- hydroxylated α-cristobalite SiO2(101) (single silanols, 4.9 OH/nm²), C atom (in a molecule with no bond to the surface; bonded to 3 H and C) of intact adsorbed EtCOOH, coverage 0.61 per nm²: HSE06 ΔSCF on r²SCAN+rVV10 geometries (remark: its lab check passed, but had no case like this) binding energy E_b of the carbon 1s level with respect to the vacuum level of the surface without adsorbates (calibrated to one measured line) 290.64 eV